Computed values

We ran Boltzmann equation in r2SCAN on MgZnSeS (#156) and found that its ratio of coherence conductivity κc to total lattice thermal conductivity κL at 300 K (BTE with the r2SCAN functional) is 0.40 %, its ratio of maximum to minimum directional lattice thermal conductivity at 300 K from the Boltzmann transport equation with the r2SCAN functional is 1.38, its lattice thermal conductivity along the least conductive direction at 300 K (BTE, r2SCAN) is 13.62 W/m-K, its average relative linewidth ⟨Γ/ω⟩ at 300 K from the r2SCAN phonon Boltzmann equation is 1.03 % and its κl,avg at T = 300 K (r²SCAN) is 17.1 W/m-K.

When PbLa2S4 (I-42d) is calculated with Boltzmann equation in r2SCAN, the ratio of coherence conductivity κc to total lattice thermal conductivity κL at 300 K (BTE with the r2SCAN functional) is 36.55 %, the ratio of maximum to minimum directional lattice thermal conductivity at 300 K from the Boltzmann transport equation with the r2SCAN functional is 1.07, the lattice thermal conductivity along the least conductive direction at 300 K (BTE, r2SCAN) is 0.78 W/m-K, the average relative linewidth ⟨Γ/ω⟩ at 300 K from the r2SCAN phonon Boltzmann equation is 5.13 % and the direction-averaged lattice contribution to the thermal conductivity at 300 K from Boltzmann transport theory at the r2SCAN level is 0.81 W/m-K.

When Ba5CrN5 (#12) is calculated with Boltzmann equation in r2SCAN+rVV10, the ratio of coherence conductivity κc to total lattice thermal conductivity κL at 300 K (BTE with the r2SCAN functional) is 6.69 %, the ratio of maximum to minimum directional lattice thermal conductivity at 300 K from the Boltzmann transport equation with the r2SCAN functional is 2.87, the lattice thermal conductivity along the least conductive direction at 300 K (BTE, r2SCAN) is 1.26 W/m-K, the average relative linewidth ⟨Γ/ω⟩ at 300 K from the r2SCAN phonon Boltzmann equation is 2.69 % and the average lattice thermal conductivity at 300 K (r2SCAN+rVV10) is 2.74 W/m-K.

When monoclinic perovskite BiScO3 is calculated with Boltzmann equation in r2SCAN, the ratio of coherence conductivity κc to total lattice thermal conductivity κL at 300 K (BTE with the r2SCAN functional) is 19.18 %, the ratio of maximum to minimum directional lattice thermal conductivity at 300 K from the Boltzmann transport equation with the r2SCAN functional is 1.29, the lattice thermal conductivity along the least conductive direction at 300 K (BTE, r2SCAN) is 2.25 W/m-K, the mean fractional phonon linewidth ⟨Γ/ω⟩ at T = 300 K from r²SCAN is 3.0 % and the direction-averaged lattice contribution to the thermal conductivity at 300 K from Boltzmann transport theory at the r2SCAN level is 2.47 W/m-K.

We ran Boltzmann equation in r2SCAN on Ag2MgGeSe4 (#82) and found that its ratio of coherence conductivity κc to total lattice thermal conductivity κL at 300 K (BTE with the r2SCAN functional) is 25.29 %, its ratio of maximum to minimum directional lattice thermal conductivity at 300 K from the Boltzmann transport equation with the r2SCAN functional is 1.19, its lattice thermal conductivity along the least conductive direction at 300 K (BTE, r2SCAN) is 0.45 W/m-K, its average relative linewidth ⟨Γ/ω⟩ at 300 K from the r2SCAN phonon Boltzmann equation is 6.05 % and its direction-averaged lattice contribution to the thermal conductivity at 300 K from Boltzmann transport theory at the r2SCAN level is 0.51 W/m-K.

We ran Boltzmann equation in r2SCAN on Rh3Ge5 (#14) and found that its ratio of coherence conductivity κc to total lattice thermal conductivity κL at 300 K (BTE with the r2SCAN functional) is 25.77 % and its average relative linewidth ⟨Γ/ω⟩ at 300 K from the r2SCAN phonon Boltzmann equation is 1.76 %.

We ran Boltzmann equation in r2SCAN+rVV10 on Na2VS2F (#164) and found that its ratio of coherence conductivity κc to total lattice thermal conductivity κL at 300 K (BTE with the r2SCAN functional) is 6.40 % and its average relative linewidth ⟨Γ/ω⟩ at 300 K from the r2SCAN phonon Boltzmann equation is 2.54 %.

When GaAl2N3 (#8) is calculated with Boltzmann equation in r2SCAN, the ratio of coherence conductivity κc to total lattice thermal conductivity κL at 300 K (BTE with the r2SCAN functional) is 0.10 %, the ratio of maximum to minimum directional lattice thermal conductivity at 300 K from the Boltzmann transport equation with the r2SCAN functional is 1.48, the lattice thermal conductivity along the least conductive direction at 300 K (BTE, r2SCAN) is 105.78 W/m-K, the mean fractional phonon linewidth ⟨Γ/ω⟩ at T = 300 K from r²SCAN is 0.3 % and the direction-averaged lattice contribution to the thermal conductivity at 300 K from Boltzmann transport theory at the r2SCAN level is 129.26 W/m-K.

We ran Boltzmann equation in r2SCAN on CsTbTe4 (P4/nbm) and found that its ratio of coherence conductivity κc to total lattice thermal conductivity κL at 300 K (BTE with the r2SCAN functional) is 9.40 %, its ratio of maximum to minimum directional lattice thermal conductivity at 300 K from the Boltzmann transport equation with the r2SCAN functional is 2.69, its lattice thermal conductivity along the least conductive direction at 300 K (BTE, r2SCAN) is 0.46 W/m-K, its average relative linewidth ⟨Γ/ω⟩ at 300 K from the r2SCAN phonon Boltzmann equation is 2.65 % and its κl,avg at T = 300 K (r²SCAN) is 0.982 W/m-K.

We ran Boltzmann equation in r2SCAN on ZrCuSiAs-type LaZnAsO (#129) and found that its ratio of coherence conductivity κc to total lattice thermal conductivity κL at 300 K (BTE with the r2SCAN functional) is 2.51 %, its ratio of maximum to minimum directional lattice thermal conductivity at 300 K from the Boltzmann transport equation with the r2SCAN functional is 2.45, its lattice thermal conductivity along the least conductive direction at 300 K (BTE, r2SCAN) is 3.12 W/m-K, its average relative linewidth ⟨Γ/ω⟩ at 300 K from the r2SCAN phonon Boltzmann equation is 1.96 % and its κl,avg at T = 300 K (r²SCAN) is 6.1 W/m-K.

When La3NS3 (#62) is calculated with Boltzmann equation in r2SCAN, the ratio of coherence conductivity κc to total lattice thermal conductivity κL at 300 K (BTE with the r2SCAN functional) is 8.48 %, the ratio of maximum to minimum directional lattice thermal conductivity at 300 K from the Boltzmann transport equation with the r2SCAN functional is 2.77, the lattice thermal conductivity along the least conductive direction at 300 K (BTE, r2SCAN) is 1.30 W/m-K, the average relative linewidth ⟨Γ/ω⟩ at 300 K from the r2SCAN phonon Boltzmann equation is 1.93 % and the κl,avg at T = 300 K (r²SCAN) is 2.1 W/m-K.

We ran Boltzmann equation in r2SCAN on scheelite SrWO4 and found that its ratio of coherence conductivity κc to total lattice thermal conductivity κL at 300 K (BTE with the r2SCAN functional) is 8.05 %, its ratio of maximum to minimum directional lattice thermal conductivity at 300 K from the Boltzmann transport equation with the r2SCAN functional is 1.05, its r2SCAN phonon thermal conductivity κph in the direction of poorest heat conduction at 300 K is 3.02 W/m-K, its average relative linewidth ⟨Γ/ω⟩ at 300 K from the r2SCAN phonon Boltzmann equation is 2.24 % and its direction-averaged lattice contribution to the thermal conductivity at 300 K from Boltzmann transport theory at the r2SCAN level is 3.12 W/m-K. Measurements on SrWO4 (I41/a) find a thermal conductivity of 3 W/(m K) (single crystal, 298 K).

When SrGa12O19 (#186) is calculated with Boltzmann equation in r2SCAN, the ratio of coherence conductivity κc to total lattice thermal conductivity κL at 300 K (BTE with the r2SCAN functional) is 36.83 % and the average relative linewidth ⟨Γ/ω⟩ at 300 K from the r2SCAN phonon Boltzmann equation is 4.73 %.

We ran Boltzmann equation in r2SCAN+D4 on GaS2 (#2) and found that its ratio of coherence conductivity κc to total lattice thermal conductivity κL at 300 K (BTE with the r2SCAN functional) is 1.35 %, its direction-averaged lattice contribution to the thermal conductivity at 300 K from Boltzmann transport theory at the r2SCAN level is 6.67 W/m-K, its mean relative phonon linewidth at 300 K (dispersion-corrected r2SCAN) is 1.8 %, its lattice thermal conductivity along the least conductive direction at 300 K (BTE, r2SCAN) is 1.09 W/m-K and its lattice thermal conductivity anisotropy κ_max/κ_min at 300 K (dispersion-corrected r2SCAN) is 10.7.

When MgZnTeS (#160) is calculated with Boltzmann equation in r2SCAN+rVV10, the ratio of coherence conductivity κc to total lattice thermal conductivity κL at 300 K (BTE with the r2SCAN functional) is 1.00 %, the ratio of maximum to minimum directional lattice thermal conductivity at 300 K from the Boltzmann transport equation with the r2SCAN functional is 1.52, the lattice thermal conductivity along the least conductive direction at 300 K (BTE, r2SCAN) is 11.46 W/m-K, the average relative linewidth ⟨Γ/ω⟩ at 300 K from the r2SCAN phonon Boltzmann equation is 0.90 % and the average lattice thermal conductivity at 300 K (r2SCAN+rVV10) is 15.45 W/m-K.

We ran Boltzmann equation in r2SCAN on Mg4TeSe2S (P-4m2) and found that its ratio of coherence conductivity κc to total lattice thermal conductivity κL at 300 K (BTE with the r2SCAN functional) is 0.66 %, its ratio of maximum to minimum directional lattice thermal conductivity at 300 K from the Boltzmann transport equation with the r2SCAN functional is 1.80, its lattice thermal conductivity along the least conductive direction at 300 K (BTE, r2SCAN) is 6.86 W/m-K, its mean fractional phonon linewidth ⟨Γ/ω⟩ at T = 300 K from r²SCAN is 0.8 % and its direction-averaged lattice contribution to the thermal conductivity at 300 K from Boltzmann transport theory at the r2SCAN level is 10.52 W/m-K.